{"formula": "monoclinic Sn3HfO8", "sg": "P2/m", "case": "N dopant on an O site (N_O) (site 3 of 4), dopant: N, 12.5%", "xc": "DFT-PBE", "net spin magnetisation per cell [μ_B]": 1, "max. atomic spin moment ms [μ_B]": 0.709}
{"formula": "ordered GaP0.5Sb0.5", "case": "(11-20) slab, roughly 8 Å in thickness, outermost Sb sites occupied by Bi", "xc": "r²SCAN+D3(BJ)", "ionization energy [eV]": 4.86}
{"formula": "orthorhombic AuRbO2", "sg": "Cmcm", "case": "(100)-oriented surface, slab thickness = 11.8 Å", "xc": "DFT-PBEsol", "surface energy γ [J m-2]": 0.20}
{"formula": "KLuF4", "sg": "R-3m", "xc": "DFT-PBE", "stiffness matrix element C33 [GPa]": 75.24, "stiffness matrix element C44 [GPa]": 27.55, "VRH Poisson's ratio": 0.279, "longitudinal acoustic velocity (polycrystalline average) [km/s]": 4.226, "S-wave velocity of the polycrystalline material [km/s]": 2.341, "θD from elastic constants [K]": 307.3}
{"formula": "trigonal In6AsSb5", "sg": "P3m1", "case": "neutral vacancy on the In sublattice (V_In) (site 1 of 6), pure-element reservoirs, 36-atom supercell", "xc": "DFT (LDA)", "remark": "doubtful: it includes the strain energy of another functional's geometry", "formation enthalpy [eV]": 2.58}
{"formula": "monoclinic ordered W0.5Mo0.5S2", "sg": "Pm", "xc": "DFT-PBE", "remark": "doubtful: it includes the strain energy of another functional's geometry", "ΔHf [eV per atom]": -0.83}
{"formula": "D022 TiAl3", "sg": "I4/mmm", "case": "(100) surface, 5.7 Å film", "xc": "PET-OMat-S (machine-learned potential)", "surface energy γ [J m-2]": 1.70}
{"formula": "gallium antimonide (GaSb)", "case": "(110) slab, roughly 9 Å in thickness, outermost Sb sites occupied by As", "xc": "DFT-PBE", "calculated band-gap energy [eV]": 0.56}
{"formula": "rhombohedral TaSiC2", "sg": "R3m", "case": "(11-20)-oriented surface, slab thickness = 4.8 Å", "xc": "DFT-PBEsol", "surface energy γ [J m-2]": 2.12}
{"formula": "hexagonal ordered Ta0.5Nb0.5C", "sg": "P-6m2", "case": "(11-20)-oriented surface, slab thickness = 9.3 Å", "xc": "DFT-PBEsol", "density of states within about 0.2 eV of the Fermi energy [states/eV per atom]": 0.355}
{"formula": "ordered TiCl1.5Br1.5", "case": "freestanding sheet", "xc": "r²SCAN+rVV10", "remark": "doubtful", "ionization energy [eV]": 5.77}
{"formula": "rhombohedral K3CO3F", "sg": "R-3c", "case": "neutral vacancy on the F sublattice (V_F), supercell of 32 atoms", "xc": "DFT-PBE", "mean outward relaxation of the nearest neighbours around the defect [Å]": 0.058, "displacement d_max of the most displaced host atom [Å]": 0.062}
{"formula": "Mg4I3Br5", "sg": "Cm", "xc": "PET-OMAD-S+D3(BJ) (machine-learned potential)", "atomic volume [Å³ per atom]": 27.4}
{"formula": "rhombohedral ZnK4As2", "sg": "R-3m", "case": "neutral vacancy on the K sublattice (V_K) (9-fold site), supercell of 28 atoms", "xc": "DFT-PBE", "net spin magnetisation per cell [μ_B]": 1, "max. atomic spin moment ms [μ_B]": 0.058}
{"formula": "MnP-type iridium monosilicide", "case": "(100)-oriented surface, slab thickness = 11.1 Å", "xc": "DFT-PBEsol", "remark": "doubtful: it includes the strain energy of another functional's geometry", "surface energy γ [J m-2]": 2.84}
{"formula": "monoclinic Al2NiCo", "sg": "P2_1", "case": "(100)-oriented surface, slab thickness = 9.2 Å", "xc": "MACE-MPA-0 (machine-learned potential)", "surface energy γ [J m-2]": 1.92}
{"formula": "monoclinic Al4Ga3InN8", "sg": "Pm", "case": "neutral Ga-on-Al antisite (Ga_Al) (site 1 of 4), pure-element reservoirs, 32-atom supercell", "xc": "PET-OMat-S (machine-learned potential)", "formation enthalpy [eV]": 1.83}
{"formula": "trigonal Cd2PI", "sg": "P3m1", "case": "neutral vacancy on the Cd sublattice (V_Cd) (4-fold site), supercell of 36 atoms", "xc": "DFT-PBEsol", "displacement d_max of the most displaced host atom [Å]": 0.294}
{"formula": "tetragonal nickel cobalt sulfide (NiCo2S4)", "sg": "I4_1/amd", "case": "Au dopant on a Ni site (Au_Ni), 1/4 substitution", "xc": "DFT-PBEsol", "density of states within about 0.4 eV of the Fermi energy [states/eV per atom]": 0.513}
{"formula": "orthorhombic dicesium trisulfide (Cs2S3)", "sg": "Cmc2_1", "case": "(100)-oriented surface, slab thickness = 7.8 Å", "xc": "DFT-PBE", "average nearest-neighbor distance ⟨dNN⟩ [Å]": 2.617, "slab thickness between the outermost nuclei [Å]": 6.897, "minimum nearest-neighbour distance [Å]": 2.078}
{"formula": "trigonal SnGeSi4", "sg": "P3m1", "case": "(11-20)-oriented surface, 4.0 Å film with H-terminated surfaces", "xc": "DFT-r2SCAN", "distance between the slab's top and bottom atomic planes, not counting H [Å]": 2.175, "minimum interatomic distance excluding H atoms [Å]": 2.339}
{"formula": "cubic manganese (Mn)", "sg": "Fm-3m", "xc": "PET-OMat-S (machine-learned potential)", "G_VRH [GPa]": 60.37, "E_Hill [GPa]": 142.9, "stiffness matrix element C11 [GPa]": 96.37, "stiffness matrix element C12 [GPa]": 64.55, "stiffness matrix element C44 [GPa]": 134.4, "VRH Poisson's ratio": 0.183, "expt.": "Mn (I-43m): Poisson's ratio = 0.24 (polycrystal, derived from measured elastic moduli); Mn (complex cubic, I-43m): shear modulus = 82.6 GPa (polycrystal); Mn (α, complex cubic, I-43m): Young's modulus = 200 GPa"}
{"formula": "trigonal ordered Mg0.5Zn0.5O", "sg": "P3m1", "case": "N dopant on an O site (N_O) (site 1 of 8), 1/24 substitution", "xc": "DFT-PBE", "calculated electronic gap between occupied and empty levels [eV]": 0.000}
{"formula": "SrH2", "sg": "Fm-3m", "xc": "DFT-r2SCAN", "cell length a [Å]": 5.860}